Computed values

| Crystal | System | Method | Remark | O-Hf bond distance [angstrom] | Length of the O-Ti bond to the adsorbed species [angstrom] | H···acceptor distance of the hydrogen bond accepted from O [angstrom] |
|---|---|---|---|---|---|---|
| hydroxylated monoclinic HfO2(-111), with 2.3 terminal OH and 2.3 bridging OH per nm² | surface O atom (bonded to Hf, and to Ti of the adsorbate; accepting an H bond from O; level with the adsorbate-free surface's top heavy atom) beside the adsorbed product of the step O-Ti(OiPr)3* + H2O → O-Ti(OH)(OiPr)2* + iPrOH (earlier: Ti(OiPr)4 binds at O-H and loses OiPr as iPrOH), coverage 0.76 per nm² | r2SCAN+rVV10 | the product may have lower forms | 2.08 | 1.77 | 1.99 |